First-principles data

formula	symmetry	system	functional	remark	result
a parallel bilayer of CdI2-type ZnCl2 on H-MoTe2 sliding from AbA BcA to AbA CaB stacking	-	sites lettered from the bottom, anions in capitals, strained to a common lattice	DFT-LDA	not checked against measurements	peak interlayer shear stress (out of AbA BcA stacking) 355 MPa
Heusler Cu2HfAl	Fm-3m	Fuchs–Sondheimer p = 0, no grain-boundary scattering, averaged over orientations	PBEsol + a Boltzmann size-effect model	not checked against measurements; its bulk resistivity comes from a calculation that missed its lab check	square-wire resistivity at 295 K (5 nm wide) 36.4 μΩ cm; square-wire resistivity at 295 K (10 nm wide) 24.5 μΩ cm; square-wire resistivity at 295 K (20 nm wide) 18.5 μΩ cm; square-wire resistivity at 295 K (50 nm wide) 15.2 μΩ cm
hydroxylated m-HfO2(-111) with terminal and bridging OH coverages of 2.3 and 2.3 nm⁻²	-	O atom (in C9H17HfN2O3; bonded to O and C; one of 2 alike) of the adsorbed product of the step O-Hf(C5H5)(NMe2)2* + O3 → O-Hf(NMe2)2(C5H5O3)* (earlier: HfCp(NMe2)3 binds at O-H and loses NMe2 as HNMe2), surface concentration Γ = 0.76 nm⁻²	HSE06 ΔSCF on r2SCAN+rVV10 geometries	not checked against measurements; the product may have lower forms; less sure, as electrons probably drifted into a level that the hole pulls down	core-level O 1s binding-energy shift (relative to O bonded to O in gaseous O3) -3.21 eV
diamond cubic Si	Fd-3m	Pd on Si's site next to interstitial H, charge 0, spin 1/2, about C1 symmetry, nucleus: Si with 4 Si at 2.35 to 2.36 Å, 3.83 Å from the atom with the most spin	hybrid DFT (HSE06)	the isotropic part lacks core polarization	isotropic ²⁹Si hyperfine coupling a -19.6 MHz; axial ²⁹Si hyperfine coupling b (A∥ = a + 2b) -3.82 MHz
CuAu-I ordered InGaAs2	-	Si substitutional on Ga neighboring a H interstitial (Si_{Ga}–H_{i}), ordered model with indium and gallium on alternate (001) planes (actual alloy mostly disordered), defect charge 0	DFT (r2SCAN)	-	Bader charge of As (mean over 3 atoms 2.5 Å from the defect's centre) -0.78 e; Bader charge of In (mean over 2 atoms 3.1 Å from the defect's centre) 0.72 e; Bader charge of Ga (one atom 3.1 Å from the defect's centre) 0.69 e; Bader charge of As (mean over 2 atoms 3.6 Å from the defect's centre) -0.69 e; Bader charge of As (one atom 3.7 Å from the defect's centre) -0.65 e; Bader charge of As (one atom 3.8 Å from the defect's centre) -0.69 e
Y-substituted polar orthorhombic ZrO2 with Y on 6.25% of cation sites and 1.56% of the O sites vacant to compensate it	-	(111) film, +1% biaxial strain, Zr30Y2O63 SQS cell, homogeneous polarization switching via Pbcm with O crossing the cation planes	DFT-LDA	the same calculation in r2SCAN+rVV10 missed its lab check; real films switch at far lower fields	intrinsic coercive field from the path's steepest slope (forward) 17.5 MV/cm; intrinsic coercive field from the path's steepest slope (backward) 16.4 MV/cm
conversion of adsorbed RuCl2(CO)3 and adsorbed AlCl2 into adsorbed RuCl(CO)3 and adsorbed AlCl3 on Al-terminated RuAl(100)	-	-	RPBE//rev-vdW-DF2	this method puts whole depositions too far uphill	reaction energy (each species adsorbed separately) -0.88 eV
CH3CH(a) → CH3C(a) + H(a) on the Si-terminated (112) face of the tetragonal polymorph of MoSi2	-	-	RPBE//rev-vdW-DF2	-	activation barrier from the adsorbed reactant 0.82 eV
intermediate in the gas-phase ligand metathesis TaCl5 + Al(C2H5)3 → Ta(C2H5)Cl4 + Al(C2H5)2Cl	-	2S+1 = 1, both reactant-side and product-side bonds present	ωB97M-V//ωB97X-D3(BJ)	not checked against measurements	enthalpy at 298 K relative to the separated reactants -83.6 kJ/mol
reaction MoCp(CO)(NO)* → Mo(CO)(NO)* + (Cp)* on Mo(321)	-	-	rev-vdW-DF2	this method missed its lab check; the barrier may be too low, as DFT didn't follow the whole path; the saddle is mainly another motion than the bond's breaking	activation barrier from the adsorbed reactant 0.21 eV
Ir(CH3C(O)CC(CH3)O)(CO)2 on Ir(211)	-	-	rev-vdW-DF2	some starts fell apart, so it may be short-lived	net Bader charge on the adsorbate -0.43 e; work function change on adsorption (one adsorbate per 1.82 nm²) -0.47 eV; highest harmonic wavenumber of the adsorbate 3062 cm-1
gas-phase electron–GeHI3 collision process yielding the GeHI2⁺ fragment ion, a neutral I atom and 2 free electrons	-	-	ωB97M-V//ωB97X-D3(BJ)	not checked against measurements	thermochemical threshold energy at 0 K 10.06 eV
amorphous oxide with a metal composition of In:Ga:Zn = 1:3:2	-	O atom (bonded to 2 Ga and 1 Zn; 2.57 Å from the defect) at an O vacancy holding one H (charge +1; as H on metal; the missing O was bonded to 2 In, 1 Ga and 1 Zn; nearest metals Ga at 1.7 Å, In at 2.1 Å, In at 2.6 Å, Zn at 2.6 Å and Ga at 3.7 Å)	DFT (r2SCAN)	not checked against measurements; a learned potential made the glass; without the cell's charged background, about 0.2 eV higher per unit of positive charge; with the core hole its sign may differ	initial-state O 1s binding-energy shift (relative to its element's mean in the defect-free film) -0.11 eV; initial-state O 1s binding-energy shift (relative to the same atom without the defect) 0.28 eV
gaseous AlOCl2⁻	-	singlet, anion of: dichlorooxoaluminium	ωB97X-D3(BJ)	-	Al-O distance 1.619 Å; Al-Cl distance (center to ligand) 2.162 Å; Cl-Al-Cl angle 104 degrees; Cl-Al-O angle 128 degrees
aqueous Si-O bond rupture in the Si(NH2)2(OH)-OSiH3 cluster model of Si oxynitride with HF2⁻ as the etching species	-	3 extra explicit H2O, [etchant] = 1 M, associative pathway	r2SCAN-D4/SMD//B3LYP-D4	this method missed its lab check; probably overstates the barrier, as another protonated group would leave first	Gibbs energy barrier at 25 °C (largest rise from the reactants or any minimum reached first) 72.1 kJ/mol; log10 of the Eyring rate per bond in s⁻¹ (25 °C, 1 mol/L of etchant) 0.2
the aqueous cleavage of the Zr-N bond of Zr(OH)3-NHZr(OH)3 (a cluster model of the oxidised surface of a nitride of Zr) by HF with H3O⁺	-	3 further explicit waters, etchant at 1 mol/L, its parts already together, a path on which the metal first binds the new group	ωB97M-V/C-PCM//B3LYP-D4	this method missed its lab check; rough, as its top isn't a saddle; the metal has fewer neighbors than in many solids, so may react far more easily than its film; the metal may hold too few waters; ωB97M-V's barriers on metals are below measured ones; forms with a further bridge, which can be much lower, were left out	Gibbs energy barrier at 25 °C (largest rise from the reactants or any minimum reached first) 67.3 kJ/mol; log10 of the Eyring rate per bond in s⁻¹ (25 °C, 1 mol/L of preassociated etchant) 1.0
Si(nPr)Cl3 adsorbed on TiN(111), with a full layer of NH in the places of the next N	-	coverage 1.08 per nm², intact	rev-vdW-DF2	not checked against measurements; an idealized termination	adsorption energy (negative if bound) -0.56 eV
oxidation of the Ge–H bond in the germanium cluster model GeH(GeH3)2-H by HO2⁻ in water	-	etchant conc. 1 M, single-step oxidation, 4 added explicit H₂O	ωB97M-V/SMD//B3LYP-D4	this method missed its lab check	electronic energy of the reactant complex relative to the separated reactants -28.0 kJ/mol; electronic energy of the product complex relative to the separated reactants -387.4 kJ/mol
the gas-phase dissociation Al(CF3)2 → Al(CF3) + CF3	-	-	B2GP-PLYP-D3(BJ)//ωB97X-D3(BJ)	not checked against measurements	bond dissociation energy at 0 K 1.57 eV
diamond-cubic Ge	-	Se on a lattice site (SeGe)	DFT (r2SCAN)	-	unpaired electrons (charge +2) 0.0; unpaired electrons (charge +1) 1; unpaired electrons (charge 0) 0.0; local moment on the Se atom (charge +1, in its PAW sphere) 0.08 μB
Sc-Al compound ScAl	Pm-3m	O interstitial (O_{i}), O at its preferred site, with 2 Al and 4 Sc in its coordination shell	DFT (r2SCAN)	-	Bader charge of O -1.77 e; Bader volume of O 12.4 Å³
SrTiO3 (perovskite, 8 f.u.) with 1 Ga-for-Ti and 1 Ta-for-Ti substitutions	-	lowest arrangement found, stress-free, space group R3, pseudocubic axes a ≤ b ≤ c	DFT (PBEsol)	not checked against measurements; functionals disagree on whether it's polar; the cell is polar, so this may be a frozen ferroelectric's response; omits the quantum motion that keeps real SrTiO3 non-polar; includes local shifts around the defects	ionic polarization from formal charges 9.0 μC/cm²
gas-phase reaction AlH2(CH3) → AlH(CH3) + H	-	-	ωB97M-V//PBE0-D3(BJ)	not checked against measurements	reaction enthalpy at 298 K 361.4 kJ/mol
amorphous InZnO_x (In/Zn = 1/5)	-	O atom (bonded to 1 In and 3 Zn at 1.97 to 2.20 Å), defect-free, melt-quenched sample 2	LAK on r2SCAN geometries	such values missed their lab check; a learned potential made the glass	quadrupole coupling C_Q of ¹⁷O 2.06 MHz
near-interfacial H_i defect in an a-ZrO2/a-Al2O3 stack	-	site in a-Al2O3 at 0.6 Å from interface no. 1, bound to 1 O in the +1 state and to 2 Zr in the -1 state	hybrid DFT (HSE06)	one site in one model; shallow levels aren't counted	stable charge with the Fermi level at the VBM of amorphous ZrO2 1 e; stable charge with the Fermi level at the CBM of amorphous ZrO2 -1 e
low-density a-InGaZnO4 model with ρ = 5.53 g·cm⁻³	-	Zn atom (neighbours O at 1.82, 1.84 and 2.01 Å; nearest metal Zn at 2.90 Å; 2.44 Å from the defect) at an O vacancy (charge +2; the missing O was bonded to 2 Ga and 2 Zn; nearest metals Zn at 2.1 Å, Ga at 2.3 Å, Ga at 2.4 Å, Zn at 2.4 Å and Ga at 2.9 Å)	HSE06 on r2SCAN geometries	such values missed their lab check; a learned potential made the glass; the sign means little, as η is near 1	quadrupole coupling C_Q of ⁶⁷Zn 51.1 MHz; field-gradient asymmetry η 0.95
NH(a) + O(a) → OH(a) + N(a) on Rh(211)	-	-	rev-vdW-DF2	this method missed its lab check	activation barrier from the separately adsorbed reactants 0.54 eV
BN	F-43m	vacancy of B, in its lowest form at each charge	DD-r2SCAN	not checked against measurements	relaxation volume (charge -2, Fermi level at the valence band top) 2.6 Å³; relaxation volume (charge -2, Fermi level at the conduction band bottom) 1.4 Å³; slope of the formation energy with tensile biaxial strain in the (001) plane (charge -2, Fermi level at the valence band top) -105 meV/%; slope of the formation energy with tensile strain under uniaxial stress along [110] (charge -2, Fermi level at the valence band top, minimum over orientations) -84 meV/%; slope of the formation energy with tensile strain under uniaxial stress along [110] (charge -2, Fermi level at the valence band top, maximum over orientations) -22 meV/%
Y in place of Hf at the 180° domain wall on (110) in polar orthorhombic (Pca21) Hf0.5Zr0.5O2	-	with the tetragonal pattern reversed and the polar layers in register, cations ordered in planes that alternate along c, charge -1, defect at (0.5, 0.5, 0) of the non-polar parent's cell, one defect per 74 Å² of wall, wall moving with oxygen crossing the cation plane	HSE06 on r2SCAN+rVV10 geometries	not checked against measurements; depends on the cell's width; uncorrected for its images' field, which can attract the wall	barrier for the wall to step through the defect (easier direction) 0.253 eV; barrier for the wall to step through the defect (harder direction) 0.403 eV; highest overall climb for the wall to pass the defect (easier direction) 0.392 eV; highest overall climb for the wall to pass the defect (harder direction) 0.411 eV
amorphous Al2O3 with a surface OH density of 7.2 nm⁻²	-	surface O atom (bonded to H and Al, and to Al of the adsorbate; 0.1 Å below the adsorbate-free surface's top heavy atom) beside intact adsorbed AlMe2Cl, surface concentration Γ = 0.90 nm⁻²	r2SCAN ΔSCF on r2SCAN+rVV10 geometries	its lab check passed, but had no case like this; one small patch, and a learned potential made the glass; the surface is metastable, as it has a lower form; a bond of the surface opens	core-level O 1s binding energy (from the vacuum level of the adsorbate-free surface, calibrated to one measured line) 538.12 eV; core-level O 1s binding-energy shift (relative to the substrate's own line) 2.09 eV; initial-state part of the O 1s shift (relative to the substrate's own line) 1.19 eV; final-state (screening) part of the O 1s shift (relative to the substrate's own line) 0.90 eV
gaseous Ta(NtBu)Cl	-	name: (tert-butylimido)chlorotantalum	binary-encounter-Bethe (BEB) theory on Hartree-Fock orbitals with an ωB97M-V threshold	not checked against measurements; Hartree-Fock's electronic state may differ from DFT's; spin-contaminated	electron-impact ionization rate coefficient (Maxwellian electrons, kT = 2 eV) 1.2e-15 m³/s; electron-impact ionization rate coefficient (Maxwellian electrons, kT = 3 eV) 6.6e-15 m³/s; electron-impact ionization rate coefficient (Maxwellian electrons, kT = 5 eV) 3.4e-14 m³/s; electron-impact ionization rate coefficient (Maxwellian electrons, kT = 10 eV) 1.6e-13 m³/s
pristine monolayer hexagonal BN (h-BN), free-standing, with a single cesium atom on it	-	-	rev-vdW-DF2 on r2SCAN+rVV10 geometries	the same calculation in r2SCAN+rVV10 missed its lab check	binding energy (at its deepest site, against the free atom, positive if bound) 0.30 eV; energy relative to the free atom (at the transition state for passing through) 12.86 eV